Crystal; Symmetry; Case; Theory; Remark; Polycrystalline shear wave velocity [km/s]; Debye characteristic temperature from elastic data [K]
Cu2B2SSe3; P1; -; MACE-MPA-0+D3(BJ) (machine-learned potential); -; 2.633; 347.8
As2Mo2P; #8; -; MACE-MPA-0 (machine-learned potential); -; 2.845; 371.5
YSi2; C2/m; -; GGA-PBEsol; -; 3.764; 464.2
pyrite-type palladium diselenide; -; -; r2SCAN+D3(BJ); -; 1.580; 196.9
KSTl; #62; -; GGA-PBEsol; -; 1.139; 123.2
CdHg3MgSe5; #20; -; MACE-MPA-0 (machine-learned potential); -; 1.470; 158.1
As2BIn3Sb2; #25; -; GGA-PBEsol; -; 1.962; 218.5
AlAsInSb; #26; -; r²SCAN; -; 2.493; 270.0
AgPd2Zn; P4/mmm; started as P4/mmm; r²SCAN; -; 2.079; 282.5
MnSiZn; #129; -; GGA-PBEsol; not the ground state; 2.972; 419.0
Ba2PbSrTe4; #10; -; GGA-PBEsol; -; 1.815; 178.5
Au2SnSrZn; #5; -; PET-OMat-S (machine-learned potential); -; 1.112; 129.9
Fe4MnNiPt2; #10; chemically ordered, P2/m; MACE-MPA-0 (machine-learned potential); -; 2.536; 358.7
CoPtCu6; P-6m2; on the lattice of CoPtNi6; r²SCAN; -; 2.363; 354.0
AsBiO5Pb; #2; -; HSE; -; 1.765; 226.6
Al4Co3Ni; #156; -; r2SCAN+rVV10; -; 3.244; 462.5
RhPdIn2; P4/mmm; started as P4/mmm (form 2); r²SCAN; -; 1.867; 244.5
Cu3NbSe3Te; #160; -; GGA-PBEsol; -; 2.062; 240.4
AlAs2In3Sb2; #25; -; r²SCAN; -; 2.295; 244.4
Al2C2NbZr3; #164; P-3m1 ordered phase, 17% dissimilar pairs; MACE-MPA-0 (machine-learned potential); -; 3.836; 497.2
Mn3NPt; #115; -; GGA-PBEsol; -; 3.080; 454.3
Cr5Au3; P4/mmm; -; GGA-PBEsol; doubtful; 2.143; 295.0
MnNbZn6; #123; -; GGA-PBEsol; -; 2.985; 412.2
Eu2GeSnZn2; #187; -; HSE; doubtful: it relaxed to a cell whose proportions differ from the given one's by over 8%; 2.265; 251.5